Simulation summary

Compound & Space group & Case & Theory & Remark & E_f [eV per atom] & measured \\
\hline
ordered HgS0.5Se0.5 & Amm2, #38 & - & PBE & doubtful: it includes the strain energy of another functional's geometry & 0.08 & - \\
As2Ni7P2Sm3 & C2/m, #12 & - & PBE & - & -0.77 & - \\
ordered Sn0.5Ge0.5S0.5Se0.5 & - & nanosheet & PBEsol & - & -0.25 & - \\
rock-salt CsCl & Fm-3m & - & r2SCAN & - & -2.23 & CsCl (Pm-3m): formation enthalpy -443.04 kJ/mol, or -2.2959 eV/atom (298 K) \\
tin nitride & I-43d, #220 & - & PBE & doubtful: it includes the strain energy of another functional's geometry & 0.31 & - \\
AsCoZr & F-43m, #216 & - & MACE-MPA-0 (machine-learned potential) & - & -0.82 & - \\
Pb2STe & P3m1 & - & PET-MAD-S 1.6 (machine-learned potential) & - & -0.54 & - \\
O5SbTa & P1, #1 & P1 site ordering, fraction of unlike pairs = 67% & r2SCAN & - & -2.23 & - \\
BaC8 & Fddd, #70 & - & PBE & - & -0.20 & - \\
SrAl2ZrO6 & R32 & - & PBE & doubtful: it includes the strain energy of another functional's geometry & -2.98 & - \\
Sc2AlN3 & I4/mmm & - & PBE & - & -1.57 & - \\
Na2MoSe4 & P-62m & - & MACE-MPA-0 (machine-learned potential) & doubtful: it relaxed to a cell whose proportions differ from the given one's by over 8% & -0.57 & - \\
S3SeSnV & P3m1, #156 & - & PBE & doubtful: it includes the strain energy of another functional's geometry & -0.49 & - \\
rubidium hydrosulfide & P2_1/m, #11 & - & PBEsol+D3 & - & -0.97 & RbHS (R-3m): formation enthalpy -62.4 kcal/mol (298 K) \\
ordered MgS0.2Se0.8 & R3m, #160 & - & PET-OMat-S (machine-learned potential) & - & -1.28 & - \\
Co4Ni4Ge3Si5 & Pm & - & MACE-MPA-0 (machine-learned potential) & - & -0.43 & - \\
Ge9Pb & Imm2, #44 & - & SevenNet-l3i5 (machine-learned potential) & - & 0.06 & - \\
defect chalcopyrite mercury thiogallate & - & - & PBEsol & - & -0.59 & - \\
B2HfTa & P4/mmm, #123 & - & MACE-MPA-0 (machine-learned potential) & - & -0.56 & - \\
C3Ge2Si & Cm, #8 & - & PET-OMat-S (machine-learned potential) & - & 0.44 & - \\
AlGaInP3 & P3m1, #156 & - & LDA & - & -0.40 & - \\
B2 KCl & Pm-3m & - & PBE & - & -1.90 & KCl (Fm-3m): formation enthalpy -104.4 kcal/mol, or -2.264 eV/atom (from solid metal and gaseous halogen) \\
Nb3Ru5TaTi & Pm, #6 & - & PBE & - & -0.38 & - \\
w-boron nitride & - & - & LDA & doubtful: it includes the strain energy of another functional's geometry & -1.81 & formation enthalpy -262 kJ/mol (w-BN (wurtzitic), 298 K, derived from measured w-BN to h-BN transformation enthalpy, differential scanning calorimetry) \\